We ran HSE06 ΔSCF on r2SCAN+rVV10 geometries on a Si atom (in C6H15O3Si; bonded to 3 O, and to O of the surface) of the adsorbed product of the step O-H* + Si(OEt)4 → O-Si(OEt)3* + EtOH on hydroxylated α-Al2O3(0001) termination with 15.3 μ-OH/nm² (coverage = 0.73/nm2) (remark: not checked against measurements; the product may have lower forms) and found that its core-level Si 2p3/2 binding-energy shift (relative to Si bonded to 4 O in gaseous Si(OEt)4) is -0.71 eV.
When the gas-phase reaction AuMe3(PMe3) → AuMe3 + PMe3 is calculated with a collision-limit estimate on r2SCAN-D4//PBE0-D3(BJ) (remark: not checked against measurements), the upper bound on log10(k∞/s⁻¹) at 200 °C is -0.6, the upper bound on log10(k∞/s⁻¹) at 300 °C is 2.7 and the upper bound on log10(k∞/s⁻¹) at 400 °C is 5.1.
We ran collision theory for hard spheres 5 Å across on the insertion WBr5(g) + SiH2(g) → W(SiH2Br)Br4(g) (remark: not checked against measurements; no saddle was found, and the real rate may be far lower; may be far slower at low pressure) and found that its upper bound on log10 k_HPL at 100 °C (k in cm³/molecule/s) is -9.4, its upper bound on log10 k_HPL at 200 °C (k in cm³/molecule/s) is -9.3, its upper bound on log10 k_HPL at 300 °C (k in cm³/molecule/s) is -9.3 and its upper bound on log10 k_HPL at 400 °C (k in cm³/molecule/s) is -9.3.
When the [1-10]-oriented step edge on the (110) face of AlRu in Pm-3m, No. 221 (unreconstructed single-layer step, vicinal (5 5 -1) surface, terrace width 14.9 Å, most stable edge termination in PBEsol at mid-range chemical potentials, lowest-coordinated atom Al (CN 7), 0.5 excess Al atoms per period relative to bulk and terraces, averaged over Ru atoms with CN 10 (cutoff 3.09 Å)) is calculated with GGA-PBEsol, the displacement Δz from the ideal bulk site along the outward normal of the vicinal surface is -0.04 Å, the mean bond-length relaxation (d − d_bulk)/d_bulk is -0.5 % and the centroid of the occupied d-projected DOS with respect to E_F is -1.84 eV.